Computed values

r2SCAN+rVV10 run on Lu2HfO5 (#15) finished: heat of formation = -3.85 eV atom⁻¹
LDA run on Sr2SiF8 (C2/m), +1% uniaxial strain along [001] finished: strain energy per atom = 0.526 meV/atom, σ (uniaxial, tension positive) = 1.239 GPa
r2SCAN run on BaLuTe2 (#166), constrained to the BaLaTe2 lattice finished: average nearest-neighbour interatomic distance = 3.280 Å, mean distance between the lutetium site and the 6 closest atoms = 3.176 Å
LDA run on Ir3In (#221) finished: atomic volume = 15.1 Å³/atom
HSE06 run on TiTaW2 (#47) finished: lowest zone-center optical phonon frequency (negative if imaginary) = 129.4 1/cm
r2SCAN run on MgScNO (#123), at 5 gigapascals finished: relative change in volume ΔV/V0 = -2.479 %
PET-OMat-S (machine-learned potential) run on AcSCl (#216), (111) plane strained biaxially by +1% (remark: without LO-TO splitting) finished: highest optical phonon frequency at Γ = 209 1/cm
PBEsol run on La2AsSe (#123) finished: ρ(300 K) = 19.5 μΩ cm
WC run on Ti2IrCu5 (#21) (remark: doubtful: it includes the strain energy of another functional's geometry) finished: heat of formation = -0.22 eV atom⁻¹
BEEF-vdW run on BaSrWMoO8 (I-4) finished: calculated energy gap = 4.06 eV
r2SCAN+SOC run on Sc3InGa2N6 (P3m1) finished: calculated energy gap = 0.97 eV
optB86b-vdW run on HfPtGa (P63/mmc) finished: D(E) averaged from about 0.2 eV below to about 0.2 eV above EF = 0.511 states/eV per atom
r2SCANh run on Cs2CdSnI6 (#225) finished: calculated energy gap = 1.30 eV
rVV10 run on ordered Hf0.25Zr0.75Se1.5Te0.5 (#156), (0001) plane strained biaxially by +1.5% finished: atomic volume = 27.9 Å³/atom
CAM-B3LYP run on InHBr2 (P63/mmc) finished: calculated energy gap = 3.78 eV
RPA@r2SCAN run on Nb2MoZn (P4/mmm) finished: heat of formation = -0.07 eV atom⁻¹
PET-MAD-S 1.6 (machine-learned potential) run on Ga5AsSb4 (I-4m2) finished: bulk modulus B = 52 GPa
HSE06+D3(BJ) run on TaMo3Se7Te (#156), at 4.5 gigapascals finished: atomic volume = 18.6 Å³/atom
LDA run on LaAs2O4Br (#123) finished: heat of formation = -2.00 eV atom⁻¹
PBEsol run on MoPt3 (#123) finished: heat of formation = -0.29 eV atom⁻¹
SCAN run on HfPtSi (#216), ε_[001] = +2%, uniaxial finished: strain energy per atom = 3.761 meV/atom, σ (uniaxial, tension positive) = 3.341 GPa
r2SCAN run on potassium cyanide (#9) finished: calculated energy gap = 5.91 eV
DSH run on Li2O (Fm-3m), +2.25% shear strain between [001] and [110] finished: calculated energy gap = 8.95 eV; vs lab value: unstrained Li2O (Fm-3m): band gap = 8.0 eV (single crystal)
r2SCAN run on WCuAl (#69) finished: calculated energy gap = 0.00 eV
r2SCAN run on LaBiRuAlO6 (#146) finished: D(E) averaged from about 0.4 eV below to about 0.4 eV above EF = 0.302 states/eV per atom, spin polarisation in the vicinity of the Fermi level = -91.20 %, Γ-point frequency of the computational cell's topmost phonon branch = 719.8 1/cm, largest local spin magnetic moment μ_spin = 0.652 μ_B, ΔE_mix vs. R-3 La2RuAlO6 and R-3 Bi2RuAlO6 = -5.528 meV/atom
r2SCAN run on GaAl2N3 (#139), (001) plane strained biaxially by +1.6% finished: lattice strain perpendicular to the (001) planes = -1.313 %
LDA run on Ag2SrI4 (C2/m) finished: atomic volume = 35.5 Å³/atom
PBEsol run on W2IrPt (#65) finished: lowest zone-center optical phonon frequency (negative if imaginary) = 82.76 1/cm, electron-phonon coupling constant λ = 0.504, electron MFP at room temperature = 8.204 nm
HSE06+D3(BJ) run on Hf2PtS5Se (#156), ε_[1-100] = +1%, uniaxial finished: atomic volume = 20.4 Å³/atom
r2SCAN run on ordered Cs1.5Rb0.5LiP (#6) finished: lowest zone-center optical phonon frequency (negative if imaginary) = 37.05 1/cm
r2SCAN+SOC run on MgZrCu (#129) finished: atomic volume = 18.6 Å³/atom
GW (G0W0@HSE06) run on AgCuMgSnTe4 (#82), ε_[001] = +1%, uniaxial finished: calculated energy gap = 0.88 eV